{"compound": "Ca4N2ClI", "space_group": "P-6m2", "system": "-1% uniaxial strain along [11-20]", "method": "PET-OMat-S (machine-learned potential)", "energy relative to the unstrained cell [meV/atom]": 0.709, "uniaxial stress, positive in tension [GPa]": -1.086}
{"compound": "PbSi5", "space_group": "C2/m", "system": "-1.2% biaxial strain in the (001) plane", "method": "DFT-LDA", "energy relative to the unstrained cell [meV/atom]": 2.925, "mean in-plane stress, positive in tension [GPa]": -1.803}
{"compound": "monoclinic Pb6SSe5", "space_group": "C2/m", "system": "+1% isotropic strain within the (100) plane", "method": "DFT (PBEsol)", "energy relative to the unstrained cell [meV/atom]": 1.278, "mean in-plane stress, positive in tension [GPa]": 0.727}
{"compound": "orthorhombic Al2NP", "space_group": "Pmn21", "system": "+1.5% isotropic strain within the (001) plane", "method": "r2SCAN meta-GGA", "energy relative to the unstrained cell [meV/atom]": 6.128, "mean in-plane stress, positive in tension [GPa]": 4.454}
{"compound": "InGaAl2P4", "space_group": "Amm2", "system": "+1% biaxial strain in the (001) plane", "method": "GFN1-xTB (tight binding)", "energy relative to the unstrained cell [meV/atom]": 1.344, "mean in-plane stress, positive in tension [GPa]": 0.934}
{"compound": "27R-silicon carbide", "system": "ε = +3% along [1-100], all other strain components zero", "method": "non-SCC DFTB (tight binding)", "energy relative to the unstrained cell [meV/atom]": 11.80, "uniaxial stress, positive in tension [GPa]": 10.60}
{"compound": "rhombohedral Zr3SeS5", "space_group": "R3", "system": "+0.5% isotropic strain within the (0001) plane", "method": "DFT-LDA", "energy relative to the unstrained cell [meV/atom]": 0.562, "mean in-plane stress, positive in tension [GPa]": 0.832}
{"compound": "PuCl3", "space_group": "P63/m", "system": "+1.5% biaxial strain in the (0001) plane", "method": "PET-OMat-S (machine-learned potential)", "energy relative to the unstrained cell [meV/atom]": 1.379, "mean in-plane stress, positive in tension [GPa]": 0.555}
{"compound": "trigonal ordered Si0.5Ge0.5", "space_group": "P3m1", "system": "+1.5% isotropic strain within the (0001) plane", "method": "r2SCAN meta-GGA", "energy relative to the unstrained cell [meV/atom]": 6.152, "mean in-plane stress, positive in tension [GPa]": 2.998}
{"compound": "monoclinic Ge3Si6C", "space_group": "Cm", "system": "uniaxially strained by -3% along [001]", "method": "r2SCAN meta-GGA", "energy relative to the unstrained cell [meV/atom]": 11.36, "uniaxial stress, positive in tension [GPa]": -6.460}
{"compound": "BeCd3S4", "space_group": "P-43m", "system": "-0.5% biaxial strain in the (001) plane", "method": "r2SCAN meta-GGA", "energy relative to the unstrained cell [meV/atom]": 0.245, "mean in-plane stress, positive in tension [GPa]": -0.358}
{"compound": "monoclinic Ca2SnF8", "space_group": "C2/m", "system": "+1.5% [010]/[001] shear strain", "method": "vdW-DF", "energy relative to the unstrained cell [meV/atom]": 0.113, "shear stress [GPa]": 0.176}